At the r²SCAN+rVV10 level, As1 Ba1 Pd1 [P6₃/mmc, no. 194] shows a Re(ε) at 633 nm of 3.8 and an ε_2 at 633 nm of 8.8.